- Ta (space group Im-3m, #229), He–vacancy complex, 1 bar He, equilibrium vacancies, compound phases excluded: PBEsol on rescaled r2SCAN geometries (remark: not checked against measurements) log10 of the equilibrium concentration of dissolved He in atoms per host atom at 100 °C -72.1, log10 of the equilibrium concentration of dissolved He in atoms per host atom at 400 °C -42.4, log10 of the equilibrium concentration of dissolved He in atoms per host atom at 800 °C -28.6